PBEsol predicts that Hf3In2Al (space group P4/mmm) has a density of states within about 0.2 eV of the Fermi level of 0.688 states/eV per atom, a shear modulus (Hill average) of 61.36 GPa, a Young's modulus (Hill average) of 155.6 GPa, an elastic constant C11 of 192.5 GPa, an elastic constant C12 of 67.20 GPa and an elastic constant C13 of 78.58 GPa. rVV10 predicts that Re2Ta2S7Se (space group P3m1) has a density of states within about 0.4 eV of the Fermi level of 0.730 states/eV per atom, a spin polarisation near the Fermi level of 6.68 %, a shear modulus (Hill average) of 19.22 GPa, a Young's modulus (Hill average) of 50.77 GPa, an elastic constant C11 of 111.3 GPa and an elastic constant C12 of 62.08 GPa.